Simulation summary

Within GGA-PBE, S incorporated on the P sublattice (site 2 of 5) in a sheet of Ge$_5$SiAsP$_5$ (x_S = 20%) is found to have a lattice parameter along the a axis of 3.640 Å, a b-axis lattice constant of 22.92 Å, a thickness between the outermost atoms of 4.836 Å, an average nearest-neighbor distance at the 3-coordinate dopant site of 2.511 Å and a ΔA$_{atom}$/A$_{atom}$ of 6.261 %.